Calculations on Zn₂HfO₄ (C2/m, no. 12) with r2SCAN yield a Vzz(Zn) of 6.47 ×10²¹ V/m², a ηQ(Zn) of 0.83, a Zn NQCC (absolute value) of 19.1 MHz, a highest zero-field quadrupole resonance frequency of the Zn nuclei of 5.20 MHz, a Vzz(Hf) of 18.9 ×10²¹ V/m² and a ηQ(Hf) of 0.38. Calculations on BiIn₂TeO₈ (Cmmm, no. 65) with r2SCAN yield a Vzz(Bi) of -43.5 ×10²¹ V/m², a ηQ(Bi) of 0.84, a Bi NQCC (absolute value) of 444 MHz, a highest zero-field quadrupole resonance frequency of the Bi nuclei of 69.5 MHz, a Vzz(In) of -6.56 ×10²¹ V/m² and a ηQ(In) of 0.19. Calculations on Co2Ni7Pt2 (C2/m) with r2SCAN yield a Vzz(Co) of 2.26 ×10²¹ V/m², a ηQ(Co) of 0.83, a Co NQCC (absolute value) of 22.9 MHz and a highest zero-field quadrupole resonance frequency of the Co nuclei of 4.55 MHz. Calculations on Ti3Ta2Nb2 (C2/m) with r2SCAN yield a Vzz(Ta) of 6.72 ×10²¹ V/m², a ηQ(Ta) of 0.24, a Ta NQCC (absolute value) of 515 MHz, a highest zero-field quadrupole resonance frequency of the Ta nuclei of 110 MHz, a Vzz(Nb) of -1.58 ×10²¹ V/m² and a ηQ(Nb) of 0.59. Calculations on CaRh₂GeSi (I4mm, no. 107) with r2SCAN yield a Vzz(Ge) of 1.90 ×10²¹ V/m², a ηQ(Ge) of 0.00, a Ge NQCC (absolute value) of 9.02 MHz, a highest zero-field quadrupole resonance frequency of the Ge nuclei of 1.50 MHz, a Vzz(Si) of 2.16 ×10²¹ V/m² and a ηQ(Si) of 0.00. Calculations on Na3GaCr2Se6 (C2/m) with r2SCAN yield a Vzz(Ga) of 0.67 ×10²¹ V/m², a ηQ(Ga) of 0.18, a Ga NQCC (absolute value) of 2.75 MHz, a highest zero-field quadrupole resonance frequency of the Ga nuclei of 1.38 MHz, a Vzz(Cr) of 0.66 ×10²¹ V/m² and a ηQ(Cr) of 0.07. With r2SCAN, we obtain for TiNi6Ge (P4/mmm) a Vzz(Ti) of -1.77 ×10²¹ V/m², a ηQ(Ti) of 0.00, a Ti NQCC (absolute value) of 10.6 MHz, a highest zero-field quadrupole resonance frequency of the Ti nuclei of 2.27 MHz, a Vzz(Ge) of -1.44 ×10²¹ V/m² and a ηQ(Ge) of 0.00. With r²SCAN+rVV10, we obtain for C₁₃H₁₉NO₂ (P-1, no. 2) a Vzz(N) of -5.94 ×10²¹ V/m², a ηQ(N) of 0.43, a N NQCC (absolute value) of 2.94 MHz and a highest zero-field quadrupole resonance frequency of the N nuclei of 2.52 MHz. With r2SCAN, we obtain for Na2EuF6 (Amm2) a Vzz(Na) of 0.94 ×10²¹ V/m², a ηQ(Na) of 0.30, a Na NQCC (absolute value) of 2.37 MHz and a highest zero-field quadrupole resonance frequency of the Na nuclei of 1.20 MHz. Calculations on Ti2Mn3Ge (P63/mmc) with r2SCAN yield a Vzz(Ti) of -1.52 ×10²¹ V/m², a ηQ(Ti) of 0.58, a Ti NQCC (absolute value) of 9.07 MHz, a highest zero-field quadrupole resonance frequency of the Ti nuclei of 1.87 MHz, a Vzz(Mn) of -3.62 ×10²¹ V/m² and a ηQ(Mn) of 0.61. Calculations on Sc2Mn4Co3C3 (C2/c) with r2SCAN yield a Vzz(Sc) of 1.82 ×10²¹ V/m², a ηQ(Sc) of 0.83, a Sc NQCC (absolute value) of 9.68 MHz and a highest zero-field quadrupole resonance frequency of the Sc nuclei of 1.92 MHz. Calculations on KNdSiSe₄ (P2₁, no. 4) with r²SCAN+rVV10 yield a Vzz(K) of 0.84 ×10²¹ V/m², a ηQ(K) of 0.39, a K NQCC (absolute value) of 1.22 MHz, a highest zero-field quadrupole resonance frequency of the K nuclei of 0.625 MHz, a Vzz(Si) of -0.89 ×10²¹ V/m² and a ηQ(Si) of 0.51. Calculations on Li₆AtBr₅ (C2/m, no. 12) with r2SCAN yield a Vzz(At) of -2.76 ×10²¹ V/m² and a ηQ(At) of 0.01. With r2SCAN, we obtain for HfTaCu2Ge4 (P4mm) a Vzz(Hf) of 1.90 ×10²¹ V/m², a ηQ(Hf) of 0.00, a Hf NQCC (absolute value) of 155 MHz, a highest zero-field quadrupole resonance frequency of the Hf nuclei of 33.1 MHz, a Vzz(Ta) of -8.83 ×10²¹ V/m² and a ηQ(Ta) of 0.00. With r2SCAN, we obtain for Ca₈Ag₂Al (C2/m, no. 12) a Vzz(Ag) of -1.11 ×10²¹ V/m², a ηQ(Ag) of 0.44, a Vzz(Al) of 0.59 ×10²¹ V/m², a ηQ(Al) of 0.03, an Al NQCC (absolute value) of 2.09 MHz and a highest zero-field quadrupole resonance frequency of the Al nuclei of 0.626 MHz. Calculations on CrFe₂Pt (P4/mmm, no. 123) with r2SCAN yield a Vzz(Cr) of 0.98 ×10²¹ V/m², a ηQ(Cr) of 0.00, a Cr NQCC (absolute value) of 3.55 MHz, a highest zero-field quadrupole resonance frequency of the Cr nuclei of 1.77 MHz, a Vzz(Fe) of 4.08 ×10²¹ V/m² and a ηQ(Fe) of 0.60.